[DFT (PBEsol)] polar orthorhombic ZrO2 (space group 29) with cation-site Al at 6.25% and compensating O vacancies on 1.56% of the O sublattice, (001) film at -2% biaxial strain, one quasi-random Zr30Al2O63 cell, single domain, axis 1 the long one and 3 along the polarization as counted from fluorite (remark: not checked against measurements): piezoelectric tensor element e31 = -0.19 C m⁻², piezoelectric tensor element e32 = -1.69 C m⁻², piezoelectric tensor element e15 = 0.01 C m⁻², piezoelectric tensor element e24 = 1.13 C m⁻²